Simulation summary

Crystal, Space group, Case, Method, Result, experimental value
HfO2 (hafnium(IV) oxide), Pca2_1, "(1 0 0) surface, 10.4 Å film", DFT (PBE), CBM depth below vacuum 2.86 eV, HfO2 (phase not stated): electron affinity = 2.7 eV
AuInSn, C2/m, "(0 0 1) surface, 5.8 Å film", DFT (PBE), surface energy γ 0.32 J/m2, -
Rb2Pd3Se4, Fddd, -, DFT (PBEsol), cell volume per atom 26.3 Å^3/atom, -
TaWO4, Cmmm, "(010) surface, 3.5 Å film", r2SCAN meta-GGA, work function 5.17 eV, -